Calculated properties

YbHAt in P4/nmm was studied in r2SCAN+rVV10 shifted to the HSE06 gap, where its ordinary index n_o at 589 nm (E ⊥ c) equals 2.54 and its index of refraction for c-polarized light (589 nm) equals 2.46.